Simulation summary

Calculations on a Zn atom (bonded to 4 O at 1.92 to 2.09 Å) in non-crystalline InGaZnO4 formed by cooling at 3 kelvin per picosecond (defect-free, melt-quenched sample 2) with LAK on r²SCAN geometries (remark: such values missed their lab check; a learned potential made the glass) yield a quadrupole coupling C_Q of ⁶⁷Zn of 23.5 MHz.